Calculated properties

Calculations on BaAg₁₂ [I4/mmm, tetragonal] with RPBE (remark: relaxed again to a volume 8% larger than its try's) yield an E_ad of H using RPBE of 0.01 eV, an E_ads of OH (RPBE) of -0.62 eV and a RPBE adsorption energy of H relative to that of OH of 0.63 eV.
With HSE, we obtain for GdBiSe3 [R3m] a theoretical bandgap of 1.70 eV.